Calculated properties

1. NaBC4O8 (Cmcm): r²SCAN Na root mean square displacement (1D RMSD) at 298 K 0.174 Å, B root mean square displacement (1D RMSD) at 298 K 0.120 Å, C root mean square displacement (1D RMSD) at 298 K 0.121 Å, O root mean square displacement (1D RMSD) at 298 K 0.139 Å
2. Rh3InSnSe2 (R-3m): r²SCAN Rh root mean square displacement (1D RMSD) at 298 K 0.100 Å, In root mean square displacement (1D RMSD) at 298 K 0.089 Å, Sn root mean square displacement (1D RMSD) at 298 K 0.091 Å, Se root mean square displacement (1D RMSD) at 298 K 0.085 Å